Calculated properties

Formula  Space group  Case  Method  Remark  Result
cubic Y2O3  Ia-3  Si on Y's site next to a vacancy of Y, charge -2, on the Y site with 6 O at 2.25 to 2.33 Å  r²SCAN  such values missed their lab check  initial-state O 1s binding-energy shift from the perfect crystal (one atom 3.4 Å from the defect's centre) -0.95 eV; initial-state O 1s binding-energy shift from the perfect crystal (one atom 3.6 Å from the defect's centre) 0.33 eV; initial-state O 1s binding-energy shift from the perfect crystal (one atom 3.8 Å from the defect's centre) -0.96 eV; initial-state O 1s binding-energy shift from the perfect crystal (one atom 4.3 Å from the defect's centre) -1.27 eV; initial-state O 1s binding-energy shift from the perfect crystal (one atom 4.6 Å from the defect's centre) -1.12 eV
ordered Hf0.5Zr0.5O2  Pc  complex of a W-on-Hf substitution and a F-on-O substitution, polar orthorhombic phase, Hf and Zr in alternate (001) planes, charge +1, spin 1, on the O site with 2 Hf and 1 Zr at a mean 2.11 Å, about C1 symmetry, nucleus: O with 1 W at 2.07 Å, 2 Zr at 2.15 to 2.28 Å and 1 Hf at 2.23 Å, 2.07 Å from the atom with the most spin  r2SCAN on HSE06 geometries  -  net spin on the atom (in its Voronoi cell) 0.067 electrons
H-Si(110) surface with each top Si atom singly terminated  -  etch step (*Si)(*SiH)2Si• + Br2(g) → (*Si)(*SiH)2SiBr + Br(g) (the dangling bond taking Br from Br2), A_cell = 1.25 nm²  HSE06-D3(BJ)//r2SCAN+rVV10  its k-points omit Γ, so the gap may be too wide  calculated gap of the thin slab with its surface states (before the step) 1.57 eV; highest occupied level of the slab (before the step, relative to vacuum) -5.28 eV; lowest unoccupied level of the slab (before the step, relative to vacuum) -3.71 eV; calculated gap of the thin slab with its surface states (after the step, with any gaseous product gone) 2.51 eV; highest occupied level of the slab (after the step, with any gaseous product gone, relative to vacuum) -5.71 eV; lowest unoccupied level of the slab (after the step, with any gaseous product gone, relative to vacuum) -3.20 eV
hydroxylated monoclinic HfO2(-111), with 2.3 terminal OH and 2.3 bridging OH per nm²  -  reaction O-H* + O-Mg(C5H5)* → (O)2Mg* + CpH (later ligand exchange; following O-H* + MgCp2 → O-Mg(C5H5)* + CpH; the grafted Mg is bonded to two O and one OH of the surface), 1.31 nm² cell  transition-state theory on HSE06-D3(BJ)//r2SCAN+rVV10  r2SCAN+rVV10 missed its lab check on barriers; the products lie above the transition state  log10 of the rate constant of crossing the barrier in s⁻¹ (100 °C) -5.9; log10 of the rate constant of crossing the barrier in s⁻¹ (200 °C) -2.1; log10 of the rate constant of crossing the barrier in s⁻¹ (300 °C) 0.4; log10 of the rate constant of crossing the barrier in s⁻¹ (400 °C) 2.1
Si2Cl6* → SiCl2SiCl3* + Cl* on Br-precovered, Si-terminated tetragonal MoSi2(112) (4.8 Br/nm²)  -  slab cell with a surface area of 1.24 nm²  rev-vdW-DF2  the surface itself rearranges; the layer rearranges into a higher form than its reference, and a lower one may exist; the saddle is mainly another motion than the bond's breaking  Si-Cl distance in the transition state (breaking bond) 2.22 Å; magnitude of the transition state's imaginary frequency (rigid slab) 11 cm-1; net Bader charge on the adsorbate in the transition state -0.50 e; zero-point correction to the forward barrier -0.03 eV
dissociation of adsorbed CH2C into adsorbed CHC and H on Ni/Si-terminated NiSi(010) (b < a < c setting)  -  -  rev-vdW-DF2  this method missed its lab check  activation barrier from the adsorbed reactant 1.42 eV
trimethylgallium (TMG) on pristine NiO(100)  -  molecular adsorption, coverage 0.73 nm⁻²  r2SCAN+rVV10  no Hubbard U  deformation energy of the surface 0.16 eV; deformation energy of the adsorbate 0.52 eV; interaction energy of the deformed adsorbate and surface -2.32 eV; nonlocal dispersion term of the adsorption energy -0.52 eV
alpha-quartz silicon dioxide  P3221  complex of an interstitial K atom and a C-on-Si substitution, charge state 0, total spin 1/2, approximate point group C1  PBEsol on HSE06 geometries  -  net spin on all the C atoms 0.62 electrons; net spin on all the K atoms 0.01 electrons; net spin on all the O atoms 0.34 electrons; net spin on all the Si atoms 0.03 electrons
Si3N4 on the polar faces of Al0.25Ga0.75N  -  N vacancy (charge +1; 0.8 Å into the Al0.25Ga0.75N from the interface at the N face (000-1) of Al0.25Ga0.75N; nearest its centre are Si at 1.7 Å, Ga at 1.9 Å and Ga at 2.0 Å) in a stack  PBEsol on HSE06 geometries  atoms' shifts narrowly missed their lab check; one small model of the interface  initial-state N 1s binding-energy shift caused by the defect (one atom 3.3 Å from the defect's centre, the lower in value of 2 sorts there) 0.53 eV; initial-state N 1s binding-energy shift caused by the defect (one atom 3.3 Å from the defect's centre, the higher in value of 2 sorts there) 0.66 eV
F-for-O substitution in amorphous In-Ga oxide with 1 In to every 1 Ga  -  -  HSE06 (relaxed in HSE06)  a learned potential made the glass; not checked against measurements; the sites that gave a value needn't be typical  standard deviation over sites of the Fermi level, counted upwards from the conduction band minimum, at which the ion takes two electrons and parts into a neutral O vacancy and a distant ion (charge +1) 0.22 eV
amorphous LaAlO3 network  -  reaction Al-O + H2 → Al-H + H-O of one molecule with one Al-O bond, for one 1.76 Å Al–O bond chosen for a low-energy transition state, attacked Al bonded to 4 O, leaving O bonded to 1 Al and 3 La at 84°, 123° and 131° to that bond  PBE0-D3(BJ) on r2SCAN+rVV10 geometries  a learned potential made the glass  calculated gap of the cell at Γ (before the molecule comes) 5.87 eV; calculated gap of the cell at Γ (with the molecule beside it, before it reacts) 5.87 eV
diamond-cubic germanium  Fd-3m  complex of an interstitial H atom and a substitutional C atom, at the measured lattice, charge 0, spin 1/2, about C3v symmetry, nucleus: H with 1 C at 1.11 Å, part of the defect, 2.17 Å from the atom with the most spin  DD-PBE0 on HSE06 geometries  -  isotropic ¹H hyperfine coupling a -15.5 MHz; axial ¹H hyperfine coupling b (A∥ = a + 2b) 16.0 MHz; net spin on the atom (in its Voronoi cell) 0.125 electrons
bare ruthenium (0001) substrate  -  band of the C-O stretch of O bonded to C and Ru (2 modes per cell) at the reacting site after the step W(CO)5* → W(CO)4* + CO* (earlier: W(CO)6 dissociates at its bond to CO), 1.0 nm² per periodic cell  rev-vdW-DF2  the product may have lower forms  mean length of the stretching bonds 1.236 Å
molybdenum on the Al sublattice at the Σ3 (111)[1-10] symmetric tilt grain boundary in NiAl with the CsCl structure  -  1.76 at/nm² of solute  r²SCAN  -  shortest Mo-Ni distance 2.59 Å; shortest Mo-Al distance 2.94 Å; Bader charge of the Mo solute 0.56 e; expansion normal to the boundary, relative to the clean one 0.03 Å
the aqueous equilibrium [TaO(C2H4NO2)(OH)3]⁻ + C2H5NO2 ⇌ [TaO(C2H4NO2)2(OH)2]⁻ + H2O  -  ligand, in any protonation state: glycinate  LC-ωPBE-D3(BJ)/SMD//B3LYP-D4 with no outer waters  not checked against measurements, and ωB97M-V/SMD's mean absolute error on binding constants is 9.3 log units  log10 of the equilibrium constant at 25 °C -0.4
F/NH-terminated β-Si3N4(0001) (6.0 F/nm², 6.0 NH/nm²)  -  etch step (*N)2(*NH)SiF + HF(g) + NH3(g) → (*N)(*NH)SiF2 + *NH + NH3(g) (HF breaking the Si-N back bond (to *N), with NH3 as the proton's relay), A_cell = 1.50 nm²  HSE06-D3(BJ)//r2SCAN+rVV10 with a ωB97M-V cluster correction  not checked against measurements  co-adsorption energy of both molecules before reaction (negative if bound) -1.05 eV
gaseous TiH3Br  -  -  ωB97X-D3(BJ)  -  dipole moment 0.68 D
second transition state in the aqueous cleavage of the Mo-N bond of MoO2(OH)-NHMoO2OH (a cluster model of the oxidised surface of a nitride of Mo) by HF2⁻  -  3 further explicit waters, etchant at 1 mol/L, a path on which the metal first binds the new group; at this point: Mo-N breaks  B3LYP-D4/C-PCM  -  Mo-N distance (bond to the leaving group) 3.438 Å; magnitude of the imaginary frequency 75 cm-1
amorphous InGaZnO4 quenched at 3 K/ps  -  In atom (bonded to 6 O at 2.07 to 2.30 Å), non-defective cell, melt-quench realization 6  r2SCAN with semicore states  such values missed their lab check, which had only other elements; a learned potential made the glass  quadrupole coupling C_Q of ¹¹⁵In 263 MHz
monoclinic ZrO2  P21/c  Nb on Zr's site next to Y on Zr's site, charge -1, spin 1/2, about C1 symmetry, nucleus: Nb with 7 O at 2.01 to 2.28 Å, part of the defect and with the most spin  DD-PBE0 on HSE06 geometries  transition-metal guests' couplings missed their lab check; much of the isotropic part may be the PAW potential's error; the PAW potential put a test molecule's isotropic part far off; the orbital term is left out, and may be large  isotropic ⁹³Nb hyperfine coupling a -234 MHz
Pt  Fm-3m  free-standing 0.68 nm thick (111) film, 3 atomic layers, with 7.5 N atoms/nm² adsorbed in an ordered layer on the top face  GGA-PBEsol  this method missed its lab check on elements' work functions; the adsorbed layer is unstable against desorbing as molecules  work function (mean of the top and bottom faces) 6.12 eV
O vacancy near the amorphous SiO2/β-Ga2O3(-201) interface  -  5.1 Å into the amorphous SiO2 from interface 1, total charge 0, reaction: Si-Si + a free H atom → Si• + H-Si, or a bridge of H  r2SCAN+rVV10  one path at one site in one model; the start is hardly a minimum; not checked against measurements  energy of the initial state relative to the neutral site alone and a free H atom -0.06 eV
an extra Na atom in amorphous GeS2  -  charge +1, mean over cells  r2SCAN+rVV10 on r2SCAN geometries  not checked against measurements; a learned potential made the glass; the guest binds to a flaw of the glass in some cells  barrier to migrate 10 Å from its lowest site 0.39 eV
the gas-phase protolysis MoCl5 + CH3CH2OH → Mo(CH3CH2O)Cl4 + HCl  -  -  transition-state theory with Eckart tunneling on ωB97M-V//ωB97X-D3(BJ)  this method missed its lab check on rates  log10 of the rate constant in cm³ molecule⁻¹ s⁻¹ (100 °C, high-pressure limit) -15.1; log10 of the rate constant in cm³ molecule⁻¹ s⁻¹ (200 °C, high-pressure limit) -15.1; log10 of the rate constant in cm³ molecule⁻¹ s⁻¹ (300 °C, high-pressure limit) -15.1; log10 of the rate constant in cm³ molecule⁻¹ s⁻¹ (400 °C, high-pressure limit) -15.1